First-principles data

cuprous fluoride in I41/amd, no. 141; r²SCAN; electron mass (in the ab plane) 1.9 m_e; electron mass (along c) 1.3 m_e
Cs2NaRhH6 in P-3m1, no. 164; r²SCAN; electron mass (in the ab plane) 0.83 m_e; electron mass (along c) 1.3 m_e
CsRbCdF4 in I4mm, no. 107; r²SCAN; electron mass (in the ab plane) 0.49 m_e; electron mass (along c) 0.54 m_e
Cs6ZnS4 in P63mc, no. 186; r2SCAN+rVV10; electron mass (in the ab plane) 0.48 m_e; electron mass (along c) 0.57 m_e
K2PtU3O12 in R-3m, no. 166; r²SCAN; electron mass (in the ab plane) 13 m_e
Ba2MgSbAs in Cmc21, no. 36; r2SCAN+rVV10; electron mass (along a) 0.21 m_e; electron mass (along c) 0.66 m_e; electron mass (along b) 0.85 m_e
YCrO3 in C2/c; r2SCAN+U; electron mass (along [10−1]) 0.66 m_e; electron mass (along b) 1.9 m_e; electron mass (along [101]) 1.9 m_e
Rb3NaTi2Cl9 in Cm, no. 8; r2SCAN+U+rVV10; electron mass (at 9° from [101]) 36 m_e
InTa7O19 in P-6c2, no. 188; r²SCAN; electron mass (in the ab plane) 1.2 m_e; electron mass (along c) 6.5 m_e
Mg3FeSi2O8 in Pmc21, no. 26; r2SCAN+U; electron mass (along c) 0.59 m_e; electron mass (along b) 0.61 m_e; electron mass (along a) 0.62 m_e
KCuCoBr5 in C2/c, no. 15; r2SCAN+U+rVV10; electron mass (along c) 2.5 m_e
chromium(III) arsenate in I41md, no. 109; r2SCAN+U; electron mass (in the ab plane) 0.46 m_e; electron mass (along c) 0.52 m_e
RbBi(SeO4)2 in R-3; r²SCAN; electron mass (in the ab plane) 0.57 m_e; electron mass (along c) 1.0 m_e
NaTlAg2Cl6 in R3, no. 146; r2SCAN+rVV10; electron mass (in the ab plane) 0.62 m_e; electron mass (along c) 0.69 m_e
CaN2F2 in C2/m, no. 12; r2SCAN+rVV10; electron mass (along b) 1.5 m_e; electron mass (at 7° from a) 11 m_e; electron mass (at 7° from the normal to the ab plane) 32 m_e
EuCuTeO6 in P-31c; r²SCAN; electron mass (in the ab plane) 17 m_e; electron mass (along c) 14 m_e
RbNa2PO4 in I-42m, no. 121; r²SCAN; electron mass (in the ab plane) 0.47 m_e; electron mass (along c) 0.52 m_e
TlPbPO4 in P21/m, no. 11; r2SCAN+rVV10; electron mass (along [10−1]) 0.48 m_e; electron mass (along b) 0.48 m_e; electron mass (at 10° from [101]) 0.68 m_e
LaCuBr4 in C2/c; r2SCAN+rVV10; electron mass (at 15° from the normal to the ab plane) 49 m_e
NpOBr4 in I4/m, no. 87; r2SCAN+rVV10; electron mass (in the ab plane) 17 m_e; electron mass (along c) 1.4 m_e
RbLaMo2O8 in P4/nnc, no. 126; r²SCAN; electron mass (in the ab plane) 5.6 m_e; electron mass (along c) 5.8 m_e
C20H38N2O8 in P-1; r2SCAN+rVV10; electron mass (at 26° from the normal to the bc plane) 5.7 m_e; electron mass (at 11° from [011]) 10 m_e; electron mass (at 24° from [110]) 14 m_e
YSc2NpO8 in Cmmm; r²SCAN; electron mass (along a) 42 m_e
Ag2P2O5F2 in C2/c, no. 15; r2SCAN+rVV10; electron mass (at 10° from c) 0.46 m_e; electron mass (at 10° from the normal to the bc plane) 0.50 m_e; electron mass (along b) 0.54 m_e
tetragonal bismuthyl bromide in P4/nmm, no. 129; r2SCAN+rVV10; electron mass (in the ab plane) 0.27 m_e; electron mass (along c) 1.4 m_e
RbMg2Zn2P3 in R-3m, no. 166; r²SCAN; electron mass (in the ab plane) 0.096 m_e; electron mass (along c) 0.54 m_e
AcNiReO6 in P312, no. 149; r2SCAN+U; electron mass (in the ab plane) 1.0 m_e; electron mass (along c) 1.3 m_e
C10H12MnO4P in P-1; r2SCAN+rVV10; electron mass (at 17° from the normal to the bc plane) 8.6 m_e; electron mass (at 10° from [1−1−1]) 18 m_e; electron mass (at 3° from [01−1]) 25 m_e
barium titanium oxide in C2221, no. 20; r²SCAN; electron mass (along b) 0.77 m_e; electron mass (along a) 1.0 m_e; electron mass (along c) 1.1 m_e [lab value: BaTiO3 (P4mm): electron mass 6.5 m_e (n-type); BaTiO3 (phase not stated): electron mass 10 m_e (smallest effective mass, slightly oxygen-deficient)]
C3H4Cl2N4O4 in Cc, no. 9; r2SCAN+rVV10; electron mass (at 11° from [101]) 4.3 m_e; electron mass (at 9° from [10−1]) 22 m_e
Ba4PdTaO8 in Cmmm, no. 65; r²SCAN; electron mass (along a) 0.54 m_e; electron mass (along c) 0.54 m_e
C16H15NO2S in P-1, no. 2; r2SCAN+rVV10; electron mass (at 6° from a) 8.7 m_e; electron mass (at 4° from b) 29 m_e